When a-Al0.49B0.39Si0.12OxNy (N/(N+O) = 0.35) is calculated with r²SCAN+rVV10 (remark: a learned potential made the glass), the mass density is 2.763 g/cm^3, the modulus of elasticity is 149.351 GPa, the average cation CN is 3.824, the average bond length is 1.691 Å and the formation energy E_f is -2.241 eV per atom.
We ran r²SCAN+rVV10 on amorphous As32Se39Te29 (remark: a learned potential made the glass; this method failed its lab check; its conductivities tend to be low) and found that its Allen–Feldman (AF) thermal conductivity at T = 300 K is 0.136 W m-1 K-1 and its thermal diffusivity a (T = 300 K) is 0.107 mm²/s.
When amorphous Ge37Te48Se15 is calculated with r²SCAN+rVV10 (remark: a learned potential made the glass), the mass density is 5.222 g/cm^3, the modulus of elasticity is 22.980 GPa, the CN_avg is 2.747, the average bond length is 2.603 Å and the formation energy E_f is -0.003 eV per atom.
When a-SiO2-Al2O3-TiO2 (28.6 mol% TiO2 and 14.3 mol% Al2O3, balance SiO2) is calculated with r²SCAN+rVV10 (remark: a learned potential made the glass), the mass density is 2.66 g/cm^3.
We ran r²SCAN+rVV10 on a-Al0.6Hf0.28Si0.12OxNy (N/(N+O) = 0.44) (remark: a learned potential made the glass; this method failed its lab check; its conductivities tend to be low) and found that its Allen–Feldman (AF) thermal conductivity at T = 300 K is 0.936 W m-1 K-1 and its thermal diffusivity a (T = 300 K) is 0.394 mm²/s.
We ran r²SCAN+rVV10 on a-Hf0.84Mg0.16OxNy (N/(N+O) = 0.49) (remark: a learned potential made the glass; this method failed its lab check; its conductivities tend to be low) and found that its thermal conductivity at 100 K from Allen-Feldman theory is 0.395 W m-1 K-1, its thermal conductivity at 150 K from Allen-Feldman theory is 0.535 W m-1 K-1, its thermal conductivity at 200 K from Allen-Feldman theory is 0.644 W m-1 K-1, its thermal conductivity at 250 K from Allen-Feldman theory is 0.726 W m-1 K-1, its thermal conductivity at 400 K from Allen-Feldman theory is 0.860 W m-1 K-1 and its thermal conductivity at 500 K from Allen-Feldman theory is 0.901 W m-1 K-1.
We ran HSE06 on an As_Ge center in a-Ge0.3333O0.6667 (site average) (remark: this method failed its lab check; a learned potential made the glass) and found that its (+1/0) level relative to the valence band maximum is 3.98 eV, its donor ionization energy (+1/0) is 1.25 eV, its acceptor ionization energy (0/−1) is 3.02 eV, its (0/−1) level's depth below the conduction band minimum is 2.21 eV, its (+1/−1) level relative to the valence band maximum is 3.50 eV and its (+1/−1) level's depth below the conduction band minimum is 1.73 eV.
We ran r²SCAN on a Gd_Al center in a-Al0.5N0.5 (site average) (remark: the same calculation in HSE06 failed its lab check in oxides; a learned potential made the glass) and found that its (+1/0) level relative to the valence band maximum is 0.06 eV and its acceptor ionization energy (0/−1) is 2.68 eV.
When a-SnO2-Al2O3-SiO2-In2O3 (30.3 mol% SiO2, 17.8 mol% Al2O3 and 13.8 mol% In2O3, balance SnO2) is calculated with r²SCAN with HSE06's shift (remark: a learned potential made the glass), the theoretical Tauc gap energy E_T is 3.317 eV and the n at 633 nm is 1.833.
When a-Se45Ge34As21 is calculated with r²SCAN+rVV10 (remark: a learned potential made the glass; this method failed its lab check; its conductivities tend to be low), the thermal conductivity at 600 K from Allen-Feldman theory is 0.172 W m-1 K-1.
We ran r²SCAN+rVV10 on a-Zr0.93Hf0.07O2 (remark: a learned potential made the glass) and found that its vibrational specific heat (harmonic, T = 100 K) is 0.167 J/g·K, its vibrational specific heat (harmonic, T = 150 K) is 0.265 J/g·K, its vibrational specific heat (harmonic, T = 200 K) is 0.342 J/g·K, its vibrational specific heat (harmonic, T = 250 K) is 0.398 J/g·K, its vibrational specific heat (harmonic, T = 300 K) is 0.439 J/g·K and its vibrational specific heat (harmonic, T = 400 K) is 0.490 J/g·K.
We ran HSE06 on a C_O center in a-La0.1818Si0.1818O0.6364 (site average) (remark: this method failed its lab check; a learned potential made the glass) and found that its (+2/−1) level relative to the valence band maximum is 3.00 eV and its (+2/−1) level's depth below the conduction band minimum is 2.83 eV.